Calculated properties

rhombohedral sodium lithium tantalum oxide NaLiTa2O6 (R3), -3% uniaxial strain along [11-20] by DFT-PBE -> volume 11.5 Å³ per atom
trigonal sodium chromium oxide Na4Cr5O12 (P-3) by PBE+U -> largest spin moment on one atom 2.500 μB
rhombohedral lithium titanium molybdenum oxide Li2TiMoO6 (R3), -3% biaxial strain in the (11-20) plane by DFT-PBE (remark: doubtful) -> mean electron effective mass 1.48 electron masses
rhombohedral TiMo intermetallic (R-3m), at 3 GPa by revTPSS -> density of states within about 0.2 eV of the Fermi level 1.212 states/eV per atom, mean Fermi velocity 4.199 10⁵ m/s